Computed values

When the gas-phase dissociative electron attachment e⁻ + GeMeF3 → GeMeF2 + F⁻ is calculated with CCSD(T)//ωB97X-D3(BJ) (remark: not checked against measurements), the thermodynamic threshold energy at 0 K is 2.31 eV.

We ran HSE06 on r2SCAN geometries on an O atom (bonded to 1 In and 2 Ga at 1.85 to 2.22 Å) in In-Ga-Zn oxide (amorphous, 3:1:2 metal atomic ratio) (pristine, quenched model 1) (remark: such values missed their lab check; a learned potential made the glass) and found that its ¹⁷O quadrupole coupling constant (C_Q) is 6.33 MHz.

We ran LAK on r2SCAN geometries on an O atom (neighbours Zn at 1.98 Å (which has 4 O), Zn at 1.99 Å (4 O), In at 2.10 Å (5 O), In at 2.38 Å (6 O); 2.43 Å from the defect) at an O vacancy (charge +1; the missing O was bonded to 1 In and 2 Zn; nearest metals Zn at 1.7 Å, Zn at 2.2 Å, In at 2.2 Å, Zn at 2.8 Å and In at 3.2 Å) in In-Ga-Zn oxide (amorphous, 1:1:2 metal atomic ratio) (remark: not checked against measurements; a learned potential made the glass; it may ionize in a larger cell; this form is never the stable one in HSE06) and found that its ¹⁷O Fermi contact term is -39.5 MHz, its smallest-magnitude ¹⁷O A-tensor principal component is -32.0 MHz, its principal ¹⁷O hyperfine coupling constant of intermediate magnitude is -32.3 MHz and its ¹⁷O hyperfine coupling Azz (largest-magnitude principal value) is -54.1 MHz.

When the reaction MoCl5 → MoCl4* + Cl* at a full inhibitor layer of trichloro(propyl)silane (bound by Si(nPr)Cl3 → SiC3H7* + 3 Cl*; 1.3 per nm²), less one molecule per cell, on bare (110) face of tungsten (1.48 nm² periodic slab, gas held at 10 Pa) is calculated with transition-state theory on r2SCAN+rVV10 (remark: not checked against measurements; other bonds change too; the inhibitors move aside, over an unknown barrier; the product can fall back, so it assumes a further step that takes 1 s; with estimated vibrations), the log10 of the net turnover frequency in s⁻¹ at 250 °C, neglecting competing reactions is 4.1, the log10 of the net turnover frequency in s⁻¹ at 400 °C, neglecting competing reactions is 3.7 and the log10 of the net turnover frequency in s⁻¹ at 550 °C, neglecting competing reactions is 3.3.

When the removal of one surface atom as IrBr2(g) on initially clean Ir(111) after adsorption of 15.7 Br atoms per nm² (0.76 nm² supercell) is calculated with RPBE//r2SCAN+rVV10 (remark: not checked against measurements; a rebuilt layer, which a real surface needn't reach; an upper bound), the energy of removal at the most favourable site found, using surface ligands where any are needed is 1.87 eV.

We ran GGA-PBEsol on P42/nmc tetragonal ZrO2, Dy on 12.5% of cation sites, compensating O vacancies on 3.12% of O sites (fully relaxed, single Zr28Dy4O62 SQS) (remark: not checked against measurements) and found that its mean electronic dielectric constant is 5.42.

We ran ωB97M-V//ωB97X-D3(BJ) on the gas-phase dissociative electron attachment e⁻ + TiCl2(NMe2)2 → TiCl(NMe2)2 + Cl⁻ (remark: not checked against measurements) and found that its thermodynamic threshold energy at 0 K is 0.79 eV.

We ran r2SCAN+rVV10 on wurtzite GaN with 8.33% Lu on the cation sublattice ((0001) epitaxial film, -2% biaxial strain, alloy modeled by one Ga44Lu4N48 SQS) (remark: not checked against measurements) and found that its electromechanical coupling factor kt² is 1.2 %.

When the etch step (*Ge)3GeF + HCl(g) → (*Ge)2GeClF + *GeH (HCl breaking the Ge-Ge back bond) on Ge(111), with one H on each top Ge atom (1.25 nm² cell) is calculated with transition-state theory on HSE06-D3(BJ)//r2SCAN+rVV10 (remark: r2SCAN+rVV10 missed its lab check on barriers), the log10 of the rate of passage through the TS in s⁻¹ per free site from the gas-phase reactant at 1 Torr and 25 °C is -23.8, the log10 of the rate of passage through the TS in s⁻¹ per free site from the gas-phase reactant at 1 Torr and 250 °C is -12.3, the log10 of the rate of passage through the TS in s⁻¹ per free site from the gas-phase reactant at 1 Torr and 600 °C is -6.1, the log base 10 of the per-second reaction rate constant of the adsorbed species at 25 °C is -19.6, the log base 10 of the per-second reaction rate constant of the adsorbed species at 250 °C is -6.0 and the log base 10 of the per-second reaction rate constant of the adsorbed species at 600 °C is 1.3.

We ran r²SCAN on substitutionally disordered FCC Ir0.25Rh0.75 and found that its cell length a is 3.813 Å, its ⟨r_Ir-Ir⟩, mean bond length is 2.693 Å, its Ir-Rh bond length (average) is 2.694 Å and its ⟨r_Rh-Rh⟩, mean bond length is 2.698 Å.

We ran LC-ωPBE-D3(BJ)/SMD//B3LYP-D4 on aqueous-phase silicon–nitrogen bond scission by H3PO4 in silicon oxynitride modeled as the Si(OSiH3)2(NH2)-NHSiH3 cluster (3 added explicit waters, c(etchant) = 1 mol/L, along the associative path) (remark: this method missed its lab check; probably overstates the barrier, as another protonated group would leave first; ωB97M-V's Si-N barriers are far below those from measured etch rates) and found that its overall free-energy barrier ΔG‡ (25 °C, largest climb from the reactants or any earlier minimum) is 22.5 kJ/mol and its base-10 logarithm of the per-bond Eyring rate in s⁻¹ at 25 °C and an etchant concentration of 1 mol L⁻¹ is 8.9.

When an O atom (bonded to 4 In; 3.62 Å from the defect) at interstitial H (charge +1; as a hydroxyl; nearest metals In at 2.5 Å, In at 2.6 Å, In at 2.9 Å, In at 3.1 Å and In at 3.3 Å) in amorphous In2O3 is calculated with r²SCAN (remark: such values missed their lab check; a learned potential made the glass; the structure isn't a minimum in HSE06), the ¹⁷O quadrupole coupling constant (C_Q) is -1.84 MHz and the electric field gradient asymmetry parameter is 0.48.